Computed values

the gas-phase dissociative electron attachment e⁻ + SnCl2(NMe2)2 → SnCl(NMe2)2⁻ + Cl was studied in ωB97M-V//ωB97X-D3(BJ) (remark: not checked against measurements), where its Eth (thermochemical, 0 K) equals 0.94 eV.